Calculated properties

Q: What does RPBE on rescaled rev-vdW-DF2 geometries give for one Rh atom replacing an Si atom in the topmost plane of the C54-TiSi2(131) surface terminated by both Si and Ti (unit cell with a < b < c) (remark: the same calculation in rev-vdW-DF2 missed its lab check on pure metals)?
A: The E_sub (Rh replacing Si, solid Rh and Si as references) is 0.29 eV and the energy of the impurity at this site relative to the same kind of site 4.6 Å deep (negative means more stable here) is -0.61 eV.

Task: estimate the r2SCAN+rVV10 on rescaled rev-vdW-DF2 geometries result for In in place of one Al atom in the top plane of the Al/Ru-terminated RuAl(110) surface (remark: the same calculation in rev-vdW-DF2 missed its lab check on pure metals; the slab may have a lower magnetic state).
Answer: ΔE for host + InH3(g) → host with In in place of one Al + 3/2 H2(g) + Al(s) -1.37 eV and energy of the impurity at this site relative to the same kind of site 4.2 Å deep (negative means more stable here) -1.41 eV